Formula & System & Method & Remark & Result \\
\hline
AlCl3 adsorbed on Al/Cu-terminated θ-CuAl2(101) & - & RPBE//rev-vdW-DF2 & the same calculation in rev-vdW-DF2 missed its lab check & adsorption energy (negative if bound) -0.78 eV; formation energy (against Al(s), HCl(g) and H2(g)) -3.67 eV \\
hydroxylated monoclinic ZrO2(001), with 7.5 bridging OH per nm² & surface Zr atom (bonded to 6 O, and to O of the adsorbate; 1.1 Å below the adsorbate-free surface's top heavy atom) beside the adsorbed product of the step O-Hf(C5H5)(NMe2)2* + H2O → O-Hf(C5H5)(NMe2)(OH)* + HNMe2 (earlier: HfCp(NMe2)3 binds at O-H and loses NMe2 as HNMe2), coverage 0.93 per nm² & PBEsol ΔSCF on r²SCAN+rVV10 geometries & its lab check passed, but had no case like this; its calibration, in a metal, may not carry over; the product may have lower forms; less sure, as electrons probably drifted into a level that the hole pulls down; less sure for a transition metal in a compound & core-level Zr 3d5/2 binding energy (from the vacuum level of the adsorbate-free surface, calibrated to one measured line) 186.05 eV \\